Simulation summary

Formula; Space group; Case; Method; Remark; Result
fluorite-type PtIn2; -; -; BLYP; -; electronic density of states near the Fermi level (within about 0.4 eV) 0.388 states/eV per atom
Y4GePTe2; Cmmm; -; HSE06; -; electronic density of states near the Fermi level (within about 0.4 eV) 0.213 states/eV per atom
orthorhombic OsRuN4; #31; (2,2) superlattice; PBEsol+SOC; -; electronic density of states near the Fermi level (within about 0.4 eV) 0.448 states/eV per atom
monoclinic CaCu2Sn2; #12; -; r²SCAN; -; electronic density of states near the Fermi level (within about 0.4 eV) 0.342 states/eV per atom
tetragonal FeCo2Pt2Pd3; #107; (1,1) superlattice; PBEsol; doubtful; "electronic density of states near the Fermi level (within about 0.4 eV) 0.992 states/eV per atom; highest spin moment of any atom 2.959 μ_B"
cubic MgTiIrZn; #216; -; LDA; -; "electronic density of states near the Fermi level (within about 0.4 eV) 0.642 states/eV per atom; shear modulus (VRH average) 52.74 GPa; Young's modulus (Voigt–Reuss–Hill average) 142.4 GPa; C11 191.9 GPa; C12 142.0 GPa; C44 86.56 GPa"
tetragonal Sc2HfZrN4; #123; (1,1) superlattice; r2SCAN-L; -; electronic density of states near the Fermi level (within about 0.4 eV) 0.224 states/eV per atom
PtMg3; Pm-3m; -; PBEsol; -; "electronic density of states near the Fermi level (within about 0.4 eV) 0.343 states/eV per atom; shear modulus (VRH average) 39.31 GPa; Young's modulus (Voigt–Reuss–Hill average) 101.3 GPa; C11 107.1 GPa; C12 66.03 GPa; C44 60.58 GPa"
rhombohedral Lu2NAs; #166; -; vdW-DF-cx; -; electronic density of states near the Fermi level (within about 0.4 eV) 0.185 states/eV per atom
Ba2Ga6SiGe; Amm2; 1 + 1 superlattice; optB88-vdW; doubtful; electronic density of states near the Fermi level (within about 0.4 eV) 0.259 states/eV per atom
monoclinic LaScZr2P4; #11; (2,2) superlattice; r²SCAN; -; electronic density of states near the Fermi level (within about 0.4 eV) 0.336 states/eV per atom
hexagonal Ti6AlSn; #187; (1,1) superlattice; PBEsol; -; electronic density of states near the Fermi level (within about 0.4 eV) 1.106 states/eV per atom
tetragonal Nb4FeCu; #127; (2,2) superlattice; PBEsol; -; electronic density of states near the Fermi level (within about 0.4 eV) 1.118 states/eV per atom
3R-NbSe2; R3m; -; vdW-DF3-opt1; -; electronic density of states near the Fermi level (within about 0.4 eV) 0.736 states/eV per atom
monoclinic YSiGe; #13; (2,2) superlattice; r²SCAN; -; electronic density of states near the Fermi level (within about 0.4 eV) 0.344 states/eV per atom
hexagonal ordered Ta0.5Nb0.5S2; #187; (1,1) superlattice; OFR2; -; electronic density of states near the Fermi level (within about 0.4 eV) 0.674 states/eV per atom
orthorhombic La2Pd2Ga4SiGe; #31; (2,2) superlattice; PBEsol; -; electronic density of states near the Fermi level (within about 0.4 eV) 0.273 states/eV per atom
monoclinic Nb5Ru; #12; -; PBEsol; -; electronic density of states near the Fermi level (within about 0.4 eV) 0.721 states/eV per atom
tetragonal ZrNb2Mn; #123; -; LDA; -; electronic density of states near the Fermi level (within about 0.4 eV) 0.986 states/eV per atom
rhombohedral Ti2Ta2Ru2Co3Ni3; #160; (1,1) superlattice; PBEsol; -; electronic density of states near the Fermi level (within about 0.4 eV) 1.322 states/eV per atom
orthorhombic NbVFe; #59; (2,2) superlattice; LDA; -; "electronic density of states near the Fermi level (within about 0.4 eV) 0.838 states/eV per atom; shear modulus (VRH average) 77.03 GPa; Young's modulus (Voigt–Reuss–Hill average) 208.4 GPa; Poisson's ratio (Hill) 0.353; longitudinal wave velocity of the polycrystalline aggregate 6.337 km s⁻¹; transverse sound velocity vt of the polycrystalline aggregate 3.023 km s⁻¹"
TiRhCu2Ni2; Imm2; 1 + 1 superlattice; r2SCAN+rVV10; doubtful: the average over energy may be far from the value at the Fermi level itself, and can even change the other way; electronic density of states near the Fermi level (within about 0.4 eV) 0.860 states/eV per atom
MoSi2-type Ti2Zn; #139; -; LDA; -; electronic density of states near the Fermi level (within about 0.4 eV) 0.941 states/eV per atom
Ti2AgAu; Pmm2; 3 + 3 superlattice; r²SCAN; -; "electronic density of states near the Fermi level (within about 0.4 eV) 0.732 states/eV per atom; spin polarization near EF 14.44 %; highest spin moment of any atom 1.127 μ_B"
L12 TiPt3; Pm-3m; -; HSE06; doubtful: the average over energy may be far from the value at the Fermi level itself, and can even change the other way; electronic density of states near the Fermi level (within about 0.4 eV) 0.328 states/eV per atom
tetragonal SrCu3Si; #129; -; PBEsol; -; "electronic density of states near the Fermi level (within about 0.4 eV) 0.436 states/eV per atom; maximum zone-centre phonon frequency ω_max of the modelled cell 356.8 cm^-1"
trigonal Hf3Zr3Ge2N; #162; (2,2) superlattice; PBEsol; -; electronic density of states near the Fermi level (within about 0.4 eV) 0.787 states/eV per atom
MoNi3Cu4; P-4m2; -; MS1; -; "electronic density of states near the Fermi level (within about 0.4 eV) 0.838 states/eV per atom; spin polarization near EF 11.42 %; highest spin moment of any atom 0.586 μ_B"
Sc8FeRuCo2; P422; 1 + 1 superlattice; HISS; -; electronic density of states near the Fermi level (within about 0.4 eV) 0.624 states/eV per atom
RhAuCd2In2; P4/mmm; 2 + 2 superlattice; HSE06; -; electronic density of states near the Fermi level (within about 0.4 eV) 0.396 states/eV per atom
orthorhombic BaSrMg6Ag4; #47; (1,1) superlattice; r²SCAN; -; electronic density of states near the Fermi level (within about 0.4 eV) 0.521 states/eV per atom
Pt2Mo-type MoNi2; #71; -; mBEEF; -; electronic density of states near the Fermi level (within about 0.4 eV) 0.660 states/eV per atom